DFT results

PbMgSeTe (P3m1); LDA; atomic volume: 33.2 Å3/atom
GaB2N2P (Cm), at 15 GPa; rev-vdW-DF2; calculated smallest valence-to-conduction band gap at the same k-point: 1.191 eV
SnSi2C3 (Imm2), at the lattice parameters of GeSi2C3; PBE; density of electronic states g(E) within roughly 0.2 eV on either side of the Fermi level: 0.267 states/eV per atom
GaAlS3 (Cm); WC (remark: doubtful); mh* (harmonic average over directions): 0.845 m0
TiMoS3Se (P3m1); GFN1-xTB (tight binding) (remark: doubtful: it relaxed to a cell whose proportions differ from the given one's by over 8%); elastic tensor component C33: 78.97 GPa; elastic tensor component C44: 3.46 GPa; Poisson's ratio from the Hill-averaged bulk and shear moduli: 0.354
AlZrTaC3 (C2/c); PBE; density of electronic states g(E) within roughly 0.4 eV on either side of the Fermi level: 0.201 states/eV per atom; ΔE vs. Imm2 order: 6.894 meV atom⁻¹
RuCo3NiSi10 (Cm), +2% uniaxial strain along [010], other dimensions held; r2SCAN; calculated VBM–CBM gap: 0.00 eV
Ge4C (I-4m2); PET-OMat-S (machine-learned potential); bulk modulus B: 84 GPa
YCd2Ge2 (P-3m1), at the lattice parameters of YAl2Ge2; PBE; out-of-plane (c-axis) ρλ product: 13.91 10⁻¹⁶ Ω m²
cubic GaN; LAK; bulk modulus B: 171 GPa; vs lab value: GaN (4-coordinated): bulk modulus 189 GPa
CaPbHf2O6 (Amm2); HSE06@PBE; calculated VBM–CBM gap: 4.46 eV
NaBiS2 (P-6m2); r2SCAN; atomic volume: 29.8 Å3/atom
HfZrN2 (P-6m2); PBEsol; a: 3.142 Å; unit cell dimension c: 5.412 Å; crystal density: 10.69 g/cm³; mean nearest-neighbour distance: 2.256 Å
NaBiHf2O6 (P4mm); PBE (remark: doubtful); electron band mass: 0.98 m0
NaLaSn2O6 (Pmm2); MACE-MPA-0 (machine-learned potential); heat of formation: -2.24 eV/atom
CaTaO3 (Pm-3m), under uniaxial strain of +1.5% in the [110] direction; SevenNet-l3i5 (machine-learned potential); atomic volume: 13.1 Å3/atom